Calculated properties

bare, unpassivated (110) NiAl, N atom (bonded to 2 C and Sn, and to Al of the surface; N-C 1.47 Å, N-Sn 2.24 Å, N-surface Al 2.08 Å) of intact adsorbed Sn(NMe2)4, θ = 1.08 nm⁻² by PBEsol ΔSCF on r2SCAN+rVV10 geometries (remark: not checked against measurements; partly dissociated, with a bond stretched by over 18%) → Fermi-referenced nitrogen 1s binding energy plus the adsorbate-free surface's work function, minus the 1s binding energy of nitrogen bonded to 2 C and Sn in gaseous Sn(NMe2)4 0.07 eV
wurtzite GaN (P6₃mc), indium-for-gallium substitution (InGa), charge 0, atom: N with 3 Ga at 1.93 Å and 1 In at 2.11 Å, 2.1 Å from the defect by HSE06 ΔSCF on r2SCAN geometries (remark: such values missed their lab check) → N 1s core-electron binding energy shift (ΔCEBE) relative to the pristine lattice -0.16 eV
amorphous HfO₂ with a surface OH density of 6.7 nm⁻², N atom (in C11H24HfN3; bonded to H, 2 C and Hf; donating an H bond to O) of reacted HfCp(NMe2)3 (split into C9H17HfN2 (on O) and C2H7N (with H from the slab, with no bond to the surface)), θ = 0.84 nm⁻² by r2SCAN ΔSCF on r2SCAN+rVV10 geometries (remark: not checked against measurements; one small patch, and a learned potential made the glass; other products may be lower) → ΔE_B(N 1s) relative to N bound to one Hf and 2 C in gaseous (C5H5)Hf[N(CH3)2]3 0.54 eV, initial-state shift ΔE_init(N 1s) relative to N bonded to 2 C and Hf in a free CpHf(NMe2)3 molecule 0.97 eV, N 1s XPS shift, final-state part (ref. N bonded to 2 C and 1 Hf in HfCp(NMe2)3 gas) -0.43 eV
beta-Si₃N₄, complex formed by a silicon-on-nitrogen antisite defect and hydrogen at an interstitial site (Si_N–Hᵢ), charge 0, on the N site with 3 Si at 1.73 to 1.74 Å, atom: N with 3 Si at 1.76 Å, 4.7 Å from the defect by PBEsol ΔSCF on r2SCAN geometries (remark: such values missed their lab check) → N 1s binding energy shift with respect to the corresponding site in the pristine bulk 0.34 eV, N 1s core-level shift with respect to the site-averaged pristine bulk value 0.43 eV
Ru(0001), with a quarter layer of O in hcp hollows (2×2), N atom (bonded to 2 C and Si; one of 2 alike) of intact adsorbed SiMe2(NMe2)2, coverage 0.99 per nm² by PBEsol ΔSCF on r2SCAN+rVV10 geometries (remark: not checked against measurements) → chemical shift of the nitrogen 1s binding energy relative to N with 2 C and one Si as neighbours in bis(dimethylamino)dimethylsilane vapour, with the surface's pre-adsorption work function added 0.01 eV
Al₀.₂₅Ga₀.₇₅N/Si₃N₄ heterostructure formed on the polar surfaces of Al₀.₂₅Ga₀.₇₅N, N atom (bonded to 3 Si at 1.69 to 1.83 Å; 2.6 Å from the defect's centre; 5.1 Å into the amorphous Si3N4 from the interface at the metal face (0001) of Al0.25Ga0.75N) at an N dangling bond (backed by two Si) (charge 0; spin moment 1 μB; 3.3 Å into the amorphous Si3N4 from the interface at the metal face (0001) of Al0.25Ga0.75N) in a stack by HSE06 ΔSCF (remark: atoms' shifts narrowly missed their lab check; one small model of the interface; the mean of any spin-split line) → XPS binding-energy shift of N 1s from the same atom's defect-free value -0.04 eV
nitrided 4H-SiC(11-20)/SiO₂ stack, N atom (bonded to 3 Si at 1.76 to 1.78 Å; 1.8 Å from the defect's centre; 0.9 Å into the 4H-SiC from the interface) at a Si dangling bond (backed by two C and one N) (charge 0; spin moment 1 μB; 0.7 Å into the 4H-SiC from the interface) in a stack by r2SCAN ΔSCF on HSE06 geometries (remark: atoms' shifts narrowly missed their lab check; one small model of the interface; the mean of any spin-split line) → XPS binding-energy shift of N 1s from the same atom's defect-free value -0.03 eV
amorphous SiO2 with 4.1 Si-CH3 per nm², N atom (in a molecule with no bond to the surface; bonded to 2 C and Zr; one of 4 alike) of intact adsorbed Zr(NMe2)4, coverage 0.69 per nm² by r2SCAN ΔSCF on r2SCAN+rVV10 geometries (remark: not checked against measurements; one small patch, and a learned potential made the glass) → change in N 1s binding energy from that of N bonded to 2 C and Zr in tetrakis(dimethylamino)zirconium vapour -0.67 eV, ΔE_initial(N 1s) relative to N bonded to 2 C and Zr in Zr(NMe₂)₄(g) -0.12 eV, final-state (screening) part of the N 1s shift (relative to N bonded to 2 C and Zr in gaseous Zr(NMe2)4) -0.55 eV
cubic In₂O₃, complex formed by a nitrogen-for-oxygen substitution and the oxygen vacancy (NO–VO), charge +1, atom: N with 4 In at 2.10 to 2.23 Å, part of the defect by PBEsol ΔSCF on r2SCAN geometries (remark: such values missed their lab check) → N 1s BE shift referenced to the nitrogen-on-oxygen defect with charge -1 1.25 eV
Si3N4 on the polar faces of GaN, N atom (bonded to 3 Si at 1.81 to 1.83 Å; 4.4 Å from the defect's centre; 2.0 Å into the amorphous Si3N4 from the interface at the N face (000-1) of GaN) at an N vacancy (charge +1; 5.5 Å into the amorphous Si3N4 from the interface at the Ga face (0001) of GaN) in a stack by PBEsol ΔSCF on HSE06 geometries (remark: atoms' shifts narrowly missed their lab check; one small model of the interface; includes this model's interface dipole) → ΔE_B(N 1s) with respect to the mean E_B inside the GaN without the defect 0.94 eV, initial-state N 1s CLS vs. the mean line of the defect-free GaN interior 0.41 eV, core-hole screening term in the nitrogen 1s photoemission shift from the mean line inside the GaN before the defect is introduced 0.53 eV
pristine Rh(111), N atom (in C8H24N4Ta; bonded to 2 C and Ta; N-C 1.44 Å, N-Ta 2.06 Å) of reacted Ta(NMe2)5 (split into C8H24N4Ta (on Rh) and C2H6N (on Rh)), θ = 1.01 nm⁻² by PBEsol ΔSCF on r2SCAN+rVV10 geometries (remark: not checked against measurements; other products may be lower; the hole is probably overscreened in this small cell; a charge-transfer final state, so the main line may lie higher) → N 1s XPS chemical shift vs. the mean for inequivalent N atoms bonded to 2 C and Ta in gas-phase Ta[N(CH3)2]5 (adsorbate-free surface work function added) 0.34 eV
bare Ge(100), with buckled dimers (p(2×2)), N atom (in C9H24HfN3; bonded to 2 C and Hf) of the adsorbed product of the step Hf(NEtMe)4 → Hf(NEtMe)3* + NEtMe*, coverage 0.78 per nm² by r2SCAN ΔSCF on r2SCAN+rVV10 geometries (remark: not checked against measurements; the product may have lower forms) → ΔBE(N 1s) relative to N bonded to 2 C and 1 Hf in Hf(NEtMe)4(g) 0.31 eV, nitrogen 1s chemical shift (initial-state part only) vs. N bonded to 2 C and Hf in gas-phase tetrakis(ethylmethylamino)hafnium 1.86 eV, final-state term ΔE_final of the N 1s binding-energy shift from N with 2 C and one Hf as nearest neighbours in Hf(NEtMe)4 vapour -1.55 eV
bare W(110), N atom (bonded to C and N, and to W of the surface) of intact adsorbed 1,2,4-triazole, coverage 0.88 per nm² by PBEsol ΔSCF on r2SCAN+rVV10 geometries (remark: not checked against measurements) → core-level N 1s binding-energy shift (relative to N bonded to C and N in gaseous triazole, after adding the adsorbate-free surface's work function) -2.08 eV
amorphous InGaZnO₄ with a surface OH density of 6.9 nm⁻², N atom (bonded to 2 C and Si, and to Zn of the surface) of intact adsorbed SiMe2(NMe2)2, θ = 0.86 nm⁻² by r2SCAN ΔSCF on r2SCAN+rVV10 geometries (remark: not checked against measurements; one small patch, and a learned potential made the glass; the surface is metastable, as it has a lower form; a bond of the surface opens) → ΔE_b(N 1s) vs. N bound to 2 C and one Si in gaseous (CH3)2Si[N(CH3)2]2 0.38 eV, initial-state N 1s binding-energy shift vs. N bound to 2 C and Si in gas-phase bis(dimethylamino)dimethylsilane 1.73 eV, final-state effect on the nitrogen 1s binding energy shift measured from N with 2 C and one Si as bonded neighbours in Me2Si(NMe2)2 vapour -1.35 eV
fully H-covered Si(111) (one terminal H per top Si), N atom (in N2, which has no bond to the surface; bonded to N; one of 2 alike) of reacted N2O (split into N2 (with no bond to the surface) and O (on Si)), θ = 0.87 nm⁻² by PBEsol ΔSCF on r2SCAN+rVV10 geometries (remark: not checked against measurements; other products may be lower; less sure, as electrons probably drifted into a level that the hole pulls down; a charge-transfer final state, so the main line may lie higher) → N 1s core-level shift (CLS) from N bonded to N in the free N₂O molecule -2.31 eV
SiO2 on Si3N4, N atom (bonded to 1 H at 1.01 Å and 2 Si at 1.71 to 1.75 Å; 5.1 Å from the defect's centre; 2.9 Å into the amorphous Si3N4 from the interface) at an N vacancy (charge -1; 5.8 Å into the amorphous Si3N4 from the interface) in a stack by PBEsol ΔSCF on HSE06 geometries (remark: atoms' shifts narrowly missed their lab check; one small model of the interface) → ΔE_B(N 1s) referenced to the average line position inside the a-Si₃N₄ layer without the defect 0.16 eV, N 1s core-level shift in the initial-state approximation, relative to the average for atoms inside the amorphous Si₃N₄ in the absence of the defect -0.27 eV, final-state contribution to the N 1s core-level shift relative to the mean line inside defect-free amorphous Si₃N₄ 0.43 eV
4H-SiC (P63mc), N on C's site next to interstitial N, 4H polytype, charge 0, on the C site with 4 Si at 1.88 to 1.90 Å, atom: N with 1 N at 1.41 Å and 2 Si at 1.71 Å, part of the defect by HSE06 ΔSCF on r2SCAN geometries (remark: such values missed their lab check) → N 1s BE shift referenced to the nitrogen-on-carbon defect with charge +1 -1.58 eV
tungstenite (WS₂) (P6₃/mmc), complex formed by a nitrogen-for-sulfur substitution and a nitrogen-for-sulfur substitution (NS–NS), 2H polytype, at the measured lattice, charge 0, atom: N with 3 W at 2.01 to 2.02 Å, part of the defect by r2SCAN ΔSCF (remark: such values missed their lab check) → N 1s BE shift referenced to the nitrogen-on-sulfur defect with charge -1 0.54 eV, initial-state contribution to the N 1s core-level shift relative to substitutional N on the S site in charge state -1 0.78 eV, final-state component of the N 1s CLS (vs. N_S with q = -1) -0.24 eV
hydroxylated monoclinic ZrO₂(-111) surface (4.5 bridging OH/nm²), N atom (in C4H13N2OZr; bonded to 2 C and Zr, and to Zr of the surface) of the adsorbed product of the step O-Zr(NMe2)3* + H2O → O-Zr(NMe2)2(OH)* + HNMe2 (earlier: Zr(NMe2)4 binds at O-H and loses NMe2 as HNMe2), θ = 0.75 nm⁻² by PBEsol ΔSCF on r2SCAN+rVV10 geometries (remark: not checked against measurements; the product may have lower forms) → change in N 1s binding energy from that of N bonded to 2 C and Zr in tetrakis(dimethylamino)zirconium vapour -0.25 eV
pristine Cu(111), N atom (bonded to 2 C and Si, and to Cu of the surface; one of 2 alike) of intact adsorbed SiMe2(NMe2)2, θ = 1.14 nm⁻² by r2SCAN ΔSCF on r2SCAN+rVV10 geometries (remark: not checked against measurements; the hole is probably overscreened in this small cell) → chemical shift of the nitrogen 1s binding energy relative to N with 2 C and one Si as neighbours in bis(dimethylamino)dimethylsilane vapour, with the surface's pre-adsorption work function added 0.61 eV, final-state (screening) part of the N 1s shift (relative to N bonded to 2 C and Si in gaseous SiMe2(NMe2)2, after adding the adsorbate-free surface's work function) -2.22 eV
TiO₂(001) (anatase, hydroxylated, terminal OH at 4.7 nm⁻²), N atom (in C6H18N3Ti; bonded to 2 C and Ti; one of 3 alike) of the adsorbed product of the step O-H* + Ti(NMe2)4 → O-Ti(NMe2)3* + HNMe2, θ = 0.78 nm⁻² by PBEsol ΔSCF on r2SCAN+rVV10 geometries (remark: not checked against measurements; the real surface's full reconstruction is left out; the product may have lower forms) → N 1s binding energy minus that of N bonded to 2 C and Ti in gas-phase Ti(NMe2)4 0.23 eV
Al2O3 on Al0.25Ga0.75N(0001), N atom (bonded to 3 Al at 1.77 to 1.82 Å; 0.2 Å from the defect's centre; 1.0 Å into the amorphous Al2O3 from the interface at the N face (000-1) of Al0.25Ga0.75N) at an O vacancy (charge 0; 1.1 Å into the amorphous Al2O3 from the interface at the N face (000-1) of Al0.25Ga0.75N) in a stack by HSE06 ΔSCF (remark: atoms' shifts narrowly missed their lab check; one small model of the interface; the glass has partly ordered; atoms move off their sites) → XPS binding-energy shift of N 1s from the same atom's defect-free value -1.33 eV
amorphous Al₂O₃ with a surface OH density of 7.2 nm⁻², N atom (bonded to 2 C and Al; one of 2 alike) of intact adsorbed Al(NMe2)3, θ = 0.90 nm⁻² by HSE06 ΔSCF on r2SCAN+rVV10 geometries (remark: not checked against measurements; one small patch, and a learned potential made the glass; the surface is metastable, as it has a lower form; at best metastable, as a reacted form is lower; a bond of the surface opens) → N 1s binding energy shift relative to N bonded to 2 C and Al in gas-phase Al(NMe2)3 -0.70 eV
bare C54-TiSi2(001), N atom (in C8H21N2Si; bonded to H, C and Si, and to Ti of the surface; one of 2 alike) of reacted SiH2(NHtBu)2 (split into C8H21N2Si (on Si and Ti) and H (on Si)), coverage 0.64 per nm² by PBEsol ΔSCF on r2SCAN+rVV10 geometries (remark: not checked against measurements; the thin slab distorts; the surface is metastable, as it has a lower form; other products may be lower) → core-level N 1s binding-energy shift (relative to N bonded to H, C and Si in gaseous SiH2(NHtBu)2, after adding the adsorbate-free surface's work function) -0.67 eV
bare, unpassivated (100) TiN, N atom (bonded to 3 H, and to Ti of the surface) of intact adsorbed NH3, θ = 0.86 nm⁻² by RPBE ΔSCF on r2SCAN+rVV10 geometries (remark: not checked against measurements) → N 1s BE shift from N with 3 bonded H neighbors in NH₃ vapor (WF of the adsorbate-free surface added) -2.23 eV
Mo(110), with half a layer of O in threefold hollows (2×1), N atom (bonded to 2 H and N, and to Mo of the surface; one of 2 alike) of intact adsorbed N2H4, coverage 0.89 per nm² by RPBE ΔSCF on r2SCAN+rVV10 geometries (remark: not checked against measurements) → binding-energy shift ΔE_B of the N 1s level from that of N bound to 2 H and one N in gaseous N₂H₄ after addition of the adsorbate-free surface's work function φ 0.13 eV
bare Ir(111), N atom (bonded to 2 C and Si, and to Ir of the surface) of intact adsorbed SiMe3(NMe2), coverage 0.98 per nm² by RPBE ΔSCF on r2SCAN+rVV10 geometries (remark: not checked against measurements) → shift in nitrogen 1s binding energy, after adding the work function of the surface without adsorbate, from that of N bonded to 2 C and one Si in N,N-dimethyltrimethylsilylamine vapour 0.78 eV
magnesium oxide MgO (Fm-3m), complex formed by a nitrogen-for-oxygen substitution and the oxygen vacancy (NO–VO), charge +1, atom: N with 6 Mg at 2.03 to 2.14 Å, part of the defect by r2SCAN ΔSCF (remark: such values missed their lab check) → N 1s BE shift referenced to the nitrogen-on-oxygen defect with charge -1 1.18 eV, initial-state contribution to the N 1s core-level shift relative to substitutional N on the O site in charge state -1 1.57 eV, final-state component of the N 1s CLS (vs. N_O with q = -1) -0.39 eV
pristine Co(0001), N atom (bonded to 3 Co of the surface) of reacted NF3 (split into N (on Co) and 3 × F (on Co)), θ = 1.19 nm⁻² by RPBE ΔSCF on r2SCAN+rVV10 geometries (remark: not checked against measurements; other products may be lower) → N 1s BE shift from N with 3 bonded F neighbors in NF₃ vapor (WF of the adsorbate-free surface added) -12.58 eV
2H-WSe₂, complex formed by a nitrogen-for-selenium substitution and the selenium vacancy (NSe–VSe), 2H polytype, at the measured lattice, charge +1, atom: N with 3 W at 1.95 Å, part of the defect by HSE06 ΔSCF on r2SCAN geometries (remark: such values missed their lab check) → N 1s BE shift referenced to the nitrogen-on-selenium defect with charge -1 2.37 eV
Si(001)–Si₄O₅N₂ interface, N atom (bonded to 1 H at 1.05 Å and 3 Si at 1.84 to 1.89 Å; bonded to the added H; 0.1 Å into the amorphous Si4O5N2 from the interface) at interstitial H (charge +1; at the interface) in a stack by PBEsol ΔSCF on HSE06 geometries (remark: atoms' shifts narrowly missed their lab check; one small model of the interface) → ΔE_B(N 1s) referenced to the average line position inside the a-Si₄O₅N₂ layer without the defect 1.45 eV, N 1s core-level shift in the initial-state approximation, relative to the average for atoms inside the amorphous Si₄O₅N₂ in the absence of the defect 2.23 eV, final-state contribution to the N 1s core-level shift relative to the mean line inside defect-free amorphous Si₄O₅N₂ -0.78 eV
diamond (C), complex formed by a nitrogen substitutional and a nitrogen substitutional (NC–NC), charge 0, atom: N with 3 C at 1.44 to 1.45 Å, part of the defect by HSE06 ΔSCF on r2SCAN geometries (remark: such values missed their lab check) → N 1s BE shift referenced to the nitrogen-on-carbon defect with charge +1 -4.41 eV